First-principles data

Crystal  Symmetry  Functional  Remark  Bulk modulus [GPa]
CrGeO4  I41md, #109  PBEsol  -  248
Rb3K2CuP2  R-3m, #166  HSE06  -  20
Hg4ZnSe2Te3  Imm2  Stillinger-Weber (force field)  -  48
Y3Zn2Ga  C2/m, #12  SevenNet-l3i5 (machine-learned potential)  -  63
Ni10HgAu  C2/m, #12  r2SCAN  doubtful  183
Ag8Sn  I4/mmm  r2SCAN  -  96
Ti2N2O  Cmc21, #36  PBEsol  -  103
ordered CaAuAs0.5Sb0.5  P3m1, #156  SevenNet-0 (machine-learned potential)  -  46
IrRhZnSi  F-43m, #216  PBEsol  -  252
NbAuAl  P63/mmc, #194  PBEsol  -  173
Hf7NbIn4  Cm, #8  MACE-MPA-0 (machine-learned potential)  -  112
SrOsO3  C2/m, #12  PBEsol  -  93
ordered ZrAgSi1.25Ge0.75  I-42m, #121  PET-OMAD-S (machine-learned potential)  -  120
KFeCl3  C2/m  SevenNet-0 (machine-learned potential)  -  11
YSc2Hf3Ir6  Immm, #71  PBEsol  -  192
InGaSbBi  I212121, #24  MACE-MPA-0 (machine-learned potential)  -  41
SnGe2C3Si2  P1  r2SCAN  -  144
ordered Hf0.5Ti0.5In0.5Al0.5  I4/mmm, #139  vdW-DF2  -  90
Fe5Mn2Ni5  C2/m, #12  PET-OMat-S (machine-learned potential)  -  102
Ru2PtGa3  Cmmm, #65  MACE-MPA-0 (machine-learned potential)  -  207
MgZr5Zn4  P4/mmm  PBEsol  -  104
Pt3ZnPb2  Cmcm, #63  PBEsol  -  121
In3AlGa2Sb6  P31m, #157  MACE-MPA-0 (machine-learned potential)  -  44
FeCo5Al4  P4/mmm, #123  PBEsol  -  197